monoclinic Li3RuO4 (space group P2/c) by r2SCAN meta-GGA -> volumetric mass density 4.35 g cm⁻³, ΔE vs. competing phases -23 meV atom⁻¹, cohesive energy Ec 4.61 eV per atom
cubic Ti6SnSb (space group Pm-3) by DFT (PBEsol) -> volumetric mass density 6.36 g cm⁻³, ΔE vs. competing phases 3 meV atom⁻¹, density of states at the Fermi level 1.70 per eV per atom
VMnCoGa (space group F-43m) by Meep, on r2SCAN -> 365 nm extinction ratio as a wire-grid polarizer 39.1 dB, WGP transmittance at 365 nm 65 %
wurtz-stannite Cu2FeSiSe4 by r2SCAN meta-GGA -> volume 21.1 Å^3/atom
trigonal TiNi3Al2 (space group P-3m1) by r2SCAN meta-GGA -> volume 12.3 Å^3/atom
monoclinic Gd2MoO6 by Boltzmann equation in r2SCAN (remark: without scattering by spins) -> lattice thermal conductivity anisotropy ratio κ_max/κ_min at 300 K (BTE, r2SCAN) 1.39, minimum principal component of κph(300 K) from the BTE at the r²SCAN level 2.30 W/(m K), average lattice thermal conductivity at 300 K (r2SCAN) 2.6 W/(m K)
(XeF2)(N2O4) (space group P-1) by HSE06 hybrid DFT -> calculated min. direct gap 4.02 eV
tetragonal BeSnP2 (space group I-42d), temperature: 300, grain: 1000 by Boltzmann equation in r2SCAN -> r2SCAN BTE lattice thermal conductivity at 300 K, averaged over x, y and z 35.54 W/(m K), minimum principal component of κph(300 K) from the BTE at the r²SCAN level 32.98 W/(m K), lattice thermal conductivity anisotropy ratio κ_max/κ_min at 300 K (BTE, r2SCAN) 1.12, average relative linewidth ⟨Γ/ω⟩ at 300 K from the r2SCAN phonon Boltzmann equation 0.28 %, off-diagonal fraction κOD/κL at 300 K (BTE, r2SCAN) 0.39 %, isotropically averaged lattice contribution to the thermal conductivity at 300 K for a crystallite size of 1000 nm (Boltzmann equation, r2SCAN functional) 21.78 W/(m K)
triclinic Ca6MnSc(BO3)6 (space group P-1) by r2SCAN+U -> G-modulus 42 GPa, tensile modulus 104 GPa
antiperovskite Ti3TlN, wavelength: 633, thickness: 10 by DFT (PBEsol) -> b* color value (+ yellow, − blue) -2, CIE 1976 a,b chroma 5, solar absorptivity of a planar surface 46 %, luminous transmittance in daylight (10 nm film) 14 %, bandwidth of hyperbolic dispersion 0.00 eV, difference in reflectivity between polarization directions at a wavelength of 633 nm 0 points
cubic Pd2NbAl (space group Fm-3m) by r2SCAN, from the Fermi surface -> average plasma frequency 4.11 eV
5H-CaAlSi by r2SCAN meta-GGA -> magnetic moment per atom 0.00 μB/atom
gamma-Nb4N3 (space group I4/mmm) by phonons alone in r2SCAN, at 300 K -> r2SCAN electron mean free path at 300 K, including any spin-orbit correction 3.4 nm, phonon-limited electrical resistivity at 300 K (r2SCAN, including any spin-orbit correction) 36.17 μΩ cm
hexagonal CaZnOS (space group P63mc) by HSE06 hybrid DFT -> formation energy per atom -1.98 eV per atom
tetragonal ordered Cd0.25Zn0.75S (space group I-42m) by HSE06 hybrid DFT -> volume 21.2 Å^3/atom
triclinic BiInTa2O8 (space group P-1) by MPB, on r2SCAN with the gap of HSE06 -> minimum center-to-center spacing of two waveguides at a wavelength of 450 nm 596 nm
monoclinic Ba2SrZn2P4 (space group C2/m) by r2SCAN with the gap of HSE06, with independent particles -> extinction coefficient k of the film at 193 nm 2.05, refractive index n of the film at 193 nm 1.60
monoclinic Pr2CuFeO6 (space group P21/c), gap: HSE06, wavelength: 589, thickness: 30 by r2SCAN+U with independent particles and HSE06's gap, at long wavelengths -> independent-particle refractive index in the long-wavelength limit 2.83, long-wavelength birefringence in the independent-particle approximation 0.053
orthorhombic BaPt5Ge2(001) surface (space group Immm) by r2SCAN meta-GGA -> E_surf 1.07 J/m2
tetragonal Sc4AsS3 (space group I4/mmm) by r2SCAN meta-GGA -> superconducting gap variation across the Fermi surface (r2SCAN, SOC-corrected where applicable) 77 %, intrinsic London penetration depth from r²SCAN, with any correction for spin-orbit coupling 45 nm, coherence length ξ of the defect-free superconductor from r2SCAN, with any correction for spin-orbit interaction 372 nm, electron–phonon coupling constant times mean square phonon energy (r2SCAN, including any spin–orbit correction) 256 meV², ω_log (r2SCAN, with any SOC correction) 19.9 meV
Gd3Y13O24 (space group P1) by r2SCAN meta-GGA -> volume 15.1 Å^3/atom
orthorhombic Mg2ZnSe2S (space group Cmc21) by r2SCAN meta-GGA -> κ_lat along the a axis at 300 K from the phonon Boltzmann equation in r2SCAN 9.80 W/(m K), lattice contribution to the thermal conductivity along b at 300 K (Boltzmann transport, r2SCAN meta-GGA) 10.76 W/(m K), κph ∥ c (300 K, BTE, r2SCAN) 11.11 W/(m K), κ-weighted median phonon MFP (r2SCAN, BTE, 300 K) 143.6 nm, Tr(κL)/3 of the isotopically pure material at 300 K (BTE, r2SCAN functional) 10.97 W/(m K), τ_4ph⁻¹/τ_tot⁻¹ for heat-carrying modes (r2SCAN-BTE, T = 300 K) 11.0 %
Cu2Sb-type MnAlGe by r2SCAN+rVV10 -> formation energy per atom -0.21 eV per atom
rhombohedral Ba3Co2O9 (space group R-3c), temperature: 300, mass of: Co, mass: 300.0 by Boltzmann equation in r2SCAN, with Co's mass set to 300 (remark: without scattering by spins) -> κl,avg (300 K, BTE, r2SCAN, mass of one element modified) 2.39 W/(m K), phonon thermal conductivity κph in the highest-κ direction at 300 K, from the Boltzmann equation with r2SCAN and a modified mass for one element 2.61 W/(m K), r2SCAN BTE phonon thermal conductivity κph in the direction of poorest heat conduction at 300 K, with one element assigned a different mass 1.96 W/(m K), κL,max/κL,min at 300 K (r²SCAN, BTE, mass of one element modified) 1.34, κ_lat (avg., isotopically pure, 300 K, r2SCAN-BTE, mass of one element modified) 2.40 W/(m K), κL along a at 300 K (BTE, r2SCAN, one element's mass modified) 2.61 W/(m K)